DFT results

Cr2 Fe1 O24 P6 Ti3 (P1) by r²SCAN+U -> electron occupation of the 3p subshell per phosphorus atom 1.0, P 3p-band center vs. VBM (occupied states) -7.76 eV, electron occupation of the 2p subshell per oxygen atom 5.0, O 2p-band center vs. VBM (occupied states) -5.55 eV
Co2 H1 O6 Te1 (P1) by r²SCAN+U -> electron occupation of the 5p subshell per tellurium atom 1.3, Te 5p-band center vs. VBM (occupied states) -5.95 eV, electron occupation of the 2p subshell per oxygen atom 5.0, O 2p-band center vs. VBM (occupied states) -3.34 eV
Ba2 Cu1 I1 O6 (I4/mmm) by r2SCAN meta-GGA -> electron occupation of the 5p subshell per barium atom 5.9, barycentre of the filled part of the Ba 5p band referenced to the Fermi energy -12.09 eV, electron occupation of the 3d subshell per copper atom 9.6, barycentre of the filled part of the Cu 3d band referenced to the Fermi energy -1.20 eV, electron occupation of the 5p subshell per iodine atom 1.6, barycentre of the filled part of the I 5p band referenced to the Fermi energy -7.78 eV
Rb2Sr2US6 (C2/m) by r²SCAN+rVV10 -> electron occupation of the 4p subshell per rubidium atom 6.0, Rb 4p-band center vs. VBM (occupied states) -10.02 eV, electron occupation of the 6d subshell per uranium atom 2.9, electron occupation of the 5f subshell per uranium atom 2.7, U 5f-band center vs. VBM (occupied states) -0.93 eV, electron occupation of the 3p subshell per sulfur atom 4.9